Computed values

monoclinic rubidium strontium titanium chloride RbSrTiCl₆ (Cc, monoclinic)
functional: r²SCAN+U+rVV10 shifted to the HSE06 gap
long-wavelength index of refraction: 1.78
ε_∞: 3.17
index of refraction n for 589 nm light: 1.82
optical anisotropy Δn in the long-wavelength limit: 0.032
birefringence Δn at 589 nm: 0.036
direct optical absorption onset E_onset at 1 μm⁻¹: 2.86 eV

LiMnF4 (I41md)
functional: r²SCAN+U shifted to the HSE06 gap
long-wavelength index of refraction: 1.55
ε_∞: 2.41
index of refraction n for 589 nm light: 1.58
optical anisotropy Δn in the long-wavelength limit: 0.077
birefringence Δn at 589 nm: 0.079
Abbe coefficient: 27

rhombohedral potassium lead neptunium sulfide K₂PbNp₃S₈ (R3m, rhombohedral)
functional: r²SCAN+rVV10 shifted to the HSE06 gap
long-wavelength index of refraction: 2.27
ε_∞: 5.17
index of refraction n for 589 nm light: 2.49
optical anisotropy Δn in the long-wavelength limit: 0.198
birefringence Δn at 589 nm: 0.272
direct optical absorption onset E_onset at 1 μm⁻¹: 2.30 eV

pyrochlore Y₂Hf₂O₇ (Fd-3m, cubic)
functional: r²SCAN shifted to the HSE06 gap
long-wavelength index of refraction: 1.99
ε_∞: 3.94
index of refraction n for 589 nm light: 2.02
Abbe coefficient: 46
direct optical absorption onset E_onset at 1 μm⁻¹: 5.71 eV
theoretical absorption onset energy minus bandgap: 0.91 eV

Rb2In2As2O7 (P-3m1)
functional: r²SCAN shifted to the HSE06 gap
long-wavelength index of refraction: 1.68
ε_∞: 2.84
index of refraction n for 589 nm light: 1.72
optical anisotropy Δn in the long-wavelength limit: 0.032
birefringence Δn at 589 nm: 0.038
Abbe coefficient: 27

tetragonal copper magnesium zinc oxide CuMg₃₀ZnO₃₂ (P4/mmm, tetragonal)
functional: r²SCAN shifted to the HSE06 gap
long-wavelength index of refraction: 1.65
ε_∞: 2.73
index of refraction n for 589 nm light: 1.67
optical anisotropy Δn in the long-wavelength limit: 0.015
birefringence Δn at 589 nm: 0.018
Abbe coefficient: 74

monoclinic C₃H₈NaO₆P (P2₁/c, monoclinic)
functional: r²SCAN+rVV10 shifted to the HSE06 gap
long-wavelength index of refraction: 1.58
ε_∞: 2.49
index of refraction n for 589 nm light: 1.59
optical anisotropy Δn in the long-wavelength limit: 0.047
birefringence Δn at 589 nm: 0.048
Abbe coefficient: 59

tetragonal ordered BaBr₁.₅Cl₀.₅ (P-4m2, tetragonal)
functional: r²SCAN+rVV10 shifted to the HSE06 gap
long-wavelength index of refraction: 1.77
ε_∞: 3.12
index of refraction n for 589 nm light: 1.80
optical anisotropy Δn in the long-wavelength limit: 0.001
birefringence Δn at 589 nm: 0.001
Abbe coefficient: 38

LaAcAs2 (R-3m)
functional: r²SCAN+rVV10 shifted to the HSE06 gap
long-wavelength index of refraction: 3.91
ε_∞: 15.3
index of refraction n for 589 nm light: 3.22
optical anisotropy Δn in the long-wavelength limit: 0.029
birefringence Δn at 589 nm: 0.011
direct optical absorption onset E_onset at 1 μm⁻¹: 0.58 eV

triclinic KZn(HSO₄)(SO₄)·2H₂O (P1, triclinic)
functional: r²SCAN shifted to the HSE06 gap
long-wavelength index of refraction: 1.55
ε_∞: 2.41
index of refraction n for 589 nm light: 1.56
optical anisotropy Δn in the long-wavelength limit: 0.026
birefringence Δn at 589 nm: 0.027
Abbe coefficient: 84

monoclinic HoCoB₅O₁₀ (P2₁/c, monoclinic)
functional: r²SCAN+U shifted to the HSE06 gap
long-wavelength index of refraction: 1.75
ε_∞: 3.06
index of refraction n for 589 nm light: 1.76
optical anisotropy Δn in the long-wavelength limit: 0.037
birefringence Δn at 589 nm: 0.039
Abbe coefficient: 72

tetragonal Ba₄As₂Te (I4₁/amd, tetragonal)
functional: r²SCAN+rVV10 shifted to the HSE06 gap
long-wavelength index of refraction: 2.60
ε_∞: 6.76
index of refraction n for 589 nm light: 3.26
optical anisotropy Δn in the long-wavelength limit: 0.105
birefringence Δn at 589 nm: 0.588
direct optical absorption onset E_onset at 1 μm⁻¹: 1.71 eV

monoclinic barium gadolinium uranium oxide Ba₂GdUO₆ (C2/m, monoclinic)
functional: r²SCAN+U shifted to the HSE06 gap
long-wavelength index of refraction: 2.00
ε_∞: 4.00
index of refraction n for 589 nm light: 2.04
optical anisotropy Δn in the long-wavelength limit: 0.021
birefringence Δn at 589 nm: 0.023
Abbe coefficient: 36

monoclinic rubidium barium copper hydride Rb₂BaCu₂H₆ (C2/m, monoclinic)
functional: r²SCAN shifted to the HSE06 gap
long-wavelength index of refraction: 1.90
ε_∞: 3.61
index of refraction n for 589 nm light: 2.03
optical anisotropy Δn in the long-wavelength limit: 0.047
birefringence Δn at 589 nm: 0.079
direct optical absorption onset E_onset at 1 μm⁻¹: 2.59 eV

orthorhombic CaSbO₂At (Cmcm, orthorhombic)
functional: r²SCAN shifted to the HSE06 gap
long-wavelength index of refraction: 2.30
ε_∞: 5.29
index of refraction n for 589 nm light: 2.42
optical anisotropy Δn in the long-wavelength limit: 0.120
birefringence Δn at 589 nm: 0.154
Abbe coefficient: 15

tetragonal CsPbBr₃
functional: r²SCAN+rVV10 shifted to the HSE06 gap
long-wavelength index of refraction: 2.05
ε_∞: 4.20
index of refraction n for 589 nm light: 2.20
optical anisotropy Δn in the long-wavelength limit: 0.052
birefringence Δn at 589 nm: 0.109
direct optical absorption onset E_onset at 1 μm⁻¹: 2.50 eV